Calculations on the N PKA in Si3N4 (beta-Si3N4, struck atom on a threefold rotation axis, 3 bonds to Si, box of 182 atoms at 0 K, initial kinetic energy 17.2 eV directed away from one bonding partner at approx. 3° to the bond line, 58° from the vector to a bonded atom, polar angle 92° from c, N atom 2.5 Å ahead and 1.2 Å off the recoil line, single simulation) with HSE06 on r2SCAN geometries (remark: not checked against measurements) yield a trajectory maximum of E_pot − E_pot(perfect crystal) of 14.89 eV. With r2SCAN molecular dynamics, we obtain for the O PKA in MgO (Fm-3m) (PKA bonded to 6 Mg, 184-atom supercell, T = 0 K, recoil about 3° off [100] and 3° from the direction to a bonded neighbor, impact parameter 0.1 Å with the Mg atom 2.1 Å ahead, single trajectory at a PKA energy of 106 eV) a PE at 2.52 fs, referenced to the perfect lattice of 14.59 eV, a PE at 3.83 fs, referenced to the perfect lattice of 53.36 eV, a PE at 5.47 fs, referenced to the perfect lattice of 54.60 eV, a PE at 8.35 fs, referenced to the perfect lattice of 26.28 eV, a PE at 12.19 fs, referenced to the perfect lattice of 27.43 eV and a PE at 18.81 fs, referenced to the perfect lattice of 31.94 eV. With DFT (r2SCAN), we obtain for the Si PKA in Si (Fd-3m) (PKA bonded to 4 Si, 144-atom supercell, T = 0 K, recoil about 3° off [210] and 38° from the direction to a bonded neighbor, impact parameter 1.4 Å with the Si atom 3.6 Å ahead, single trajectory at a PKA energy of 17.2 eV) (remark: not checked against measurements) a trajectory maximum of E_pot − E_pot(perfect crystal) of 14.82 eV. With DFT (r2SCAN), we obtain for the O PKA in Al2O3 (α-Al2O3 structure type, 4 coordinating Al atoms, supercell of 190 atoms at 0 K, launched along [1 -0.64 -0.36 -0.5] with 32.6 eV of kinetic energy, 54° from the vector to a coordinating atom, O atom 2.6 Å ahead lying 0.7 Å off the recoil line, individual trajectory) (remark: not checked against measurements) a trajectory maximum of E_pot − E_pot(perfect crystal) of 25.91 eV. With r2SCAN molecular dynamics, we obtain for the Al PKA in AlN (P6_3mc) (B4 (wurtzite) structure, knock-on atom with 4 bonds to N, 192-atom box at 0 K, impulse tilted about 3° from one bond and directed towards its other end, 3° from aiming at a first neighbour, at 108° to the c axis, N atom at forward distance 1.9 Å and lateral offset 0.1 Å, one simulation with 20.6 eV initial kinetic energy) a PE at 35.88 fs, referenced to the perfect lattice of 14.39 eV, a PE at 54.55 fs, referenced to the perfect lattice of 14.95 eV, a PE at 82.61 fs, referenced to the perfect lattice of 15.66 eV, a PE at 122.49 fs, referenced to the perfect lattice of 13.34 eV and a PE at 182.14 fs, referenced to the perfect lattice of 13.13 eV. With r2SCAN molecular dynamics, we obtain for the Hf PKA in HfO2 (monoclinic baddeleyite structure, axes a < b < c, β = 99°, bonded to 7 O, 192-atom cell at 0 K, kicked along [1 0.27 -0.19], 39° from pointing at a bonded neighbour, on a line that passes 0.9 Å from the O atom 4.3 Å ahead, one trajectory after a recoil of 11.9 eV) (remark: may be off, as a trajectory didn't conserve energy well) a PE at 93.45 fs, referenced to the perfect lattice of 9.37 eV, a PE at 138.45 fs, referenced to the perfect lattice of 8.69 eV, a PE at 205.95 fs, referenced to the perfect lattice of 7.12 eV, a PE at 310.94 fs, referenced to the perfect lattice of 6.44 eV, a PE at 464.69 fs, referenced to the perfect lattice of 5.76 eV and a PE at 693.43 fs, referenced to the perfect lattice of 4.83 eV. With r2SCAN molecular dynamics, we obtain for the C PKA in SiC (F-43m) (E_PKA = 18.8 eV, one run, T = 0 K, 184 atoms, CN = 4 (Si), initial velocity ≈3° off [100] and 52° off the PKA→bonded neighbor vector, impact parameter b = 0.2 Å to C 4.3 Å ahead) a PE at 2.59 fs, referenced to the perfect lattice of 2.27 eV, a PE at 3.24 fs, referenced to the perfect lattice of 3.34 eV, a PE at 5.26 fs, referenced to the perfect lattice of 6.67 eV, a PE at 7.49 fs, referenced to the perfect lattice of 9.22 eV, a PE at 10.99 fs, referenced to the perfect lattice of 10.54 eV and a PE at 16.26 fs, referenced to the perfect lattice of 12.17 eV.